First-principles data

Q: What does r²SCAN on r²SCAN+rVV10 geometries give for a surface Ru atom (bonded to O and 9 Ru, and to C of the adsorbate; 1.0 Å below the adsorbate-free surface's top heavy atom) beside the adsorbed product of the step Ru(EtCp)2 → C14H17Ru* + H* (Ru(EtCp)2 dissociates at a C-H bond of an ethyl's CH3) on O-precovered Ru(0001) (0.25 ML, hcp sites, 2×2) (adsorption density 0.99 nm⁻²) (remark: the product may have lower forms)?
A: The initial-state Bader charge of Ru (no core hole) is 0.33 e and the Bader charge on Ru in the core-hole state, including the charge of the hole is -0.01 e.

Q: What does PBEsol give for polar orthorhombic (Pca21) Hf0.5Zr0.5O2 with V on 12.5% of the cation sites and compensating vacancies on 3.12% of the cation sites (stress-free, one quasi-random Zr14Hf13V4O64 cell, single domain, axis 1 the long one and 3 along the polarization as counted from fluorite) (remark: not checked against measurements)?
A: The elastic stiffness constant C11 is 170 GPa, the elastic stiffness constant C22 is 288 GPa, the elastic stiffness constant C33 is 299 GPa, the elastic stiffness constant C23 is 97 GPa, the elastic stiffness constant C13 is 51 GPa and the elastic stiffness constant C12 is 63 GPa.

Task: estimate the PBEsol result for P6_3mc AlN ((0001) film, biaxial in-plane strain of +2%) (remark: not checked against measurements).
Answer: static dielectric constant in the c-plane, strain-clamped 8.61 and static dielectric tensor component ε33 at fixed strain 10.27

Q: What does r2SCAN give for an O atom (neighbours Zn at 1.91 Å (which has 4 O), In at 2.11 Å (5 O), In at 2.15 Å (3 O); 3.48 Å from the defect) at an O vacancy holding one H (charge -1; as H on metal; the missing O was bonded to 2 In and 1 Ga; nearest metals Zn at 1.7 Å, In at 2.0 Å, In at 2.5 Å, Zn at 3.0 Å and Ga at 3.5 Å) in amorphous phase of InGaZnO₄ (270 K/ps quench) (remark: not checked against measurements; a learned potential made the glass; it may ionize in a larger cell; metals trap two of the electrons, and in HSE06 such forms are almost never as stable as charge +1; without the cell's charged background, about 0.2 eV higher per unit of positive charge; with the core hole its sign may differ)?
A: The initial-state contribution to the O 1s binding energy shift from the average over O atoms in the defect-free film is -0.95 eV and the O 1s binding energy shift without final-state effects, relative to the same atom in the absence of the defect is -1.38 eV.

Task: estimate the optB88-vdW//rev-vdW-DF2 result for atomic C adsorbed on Si-terminated ZrSi2(021) (axes c < a < b) (remark: the same calculation in rev-vdW-DF2 missed its lab check).
Answer: formation energy (reference species: CH₄(g), H₂(g)) 1.30 eV

Q: What does HISS + transition-state theory with r²SCAN prefactors give for an O vacancy holding two H in amorphous Ga-Zn oxide (Ga:Zn = 1:2) (average over sites) (remark: a learned potential made the glass; not checked against measurements)?
A: The base-10 logarithm of the transition-state-theory rate (per second) of the lowest-barrier H hop between metal neighbors, q = 0, 100 °C is 4.0, the base-10 logarithm of the transition-state-theory rate (per second) of the lowest-barrier H hop between metal neighbors, q = 0, 250 °C is 6.7 and the base-10 logarithm of the transition-state-theory rate (per second) of the lowest-barrier H hop between metal neighbors, q = 0, 400 °C is 8.2.

Q: What does ωB97X-D3(BJ) give for the homogeneous gas reaction in which SiCl(CH₃)₃ and AlH₃ swap ligands to yield SiHCl(CH₃)₂ and AlH₂(CH₃)?
A: The molar reaction entropy ΔrS at T = 298 K and p = 1 bar is 36.3 J/(mol K) and the zero-point energy correction to the reaction enthalpy is 2.6 kJ mol⁻¹.

Task: estimate the ωB97M-V//ωB97X-D3(BJ) result for gaseous GeF(OH)2 (name: fluorodihydroxogermanium).
Answer: germanium 4s content of the orbital vacated by vertical electron removal 31 %, oxygen 2p content of the orbital vacated by vertical electron removal 31 %, germanium 4p content of the orbital vacated by vertical electron removal 23 %, fluorine 2p content of the orbital vacated by vertical electron removal 9 %, residual weight of the vertically ionized orbital after projecting out the occupied free-atom shells 5 % and root-mean-square (RMS) radius of the orbital from which the electron is removed in vertical ionization 1.7 Å